formula; symmetry; method; remark; energy of mixing from Ba2MgF6 and Pb2MgF6 in the I4/mmm structure [meV/atom]
Ba1 F6 Mg1 Pb1; Cmcm; GGA-PBEsol; doubtful: the cell and its end members may not have kept one structure; -17.85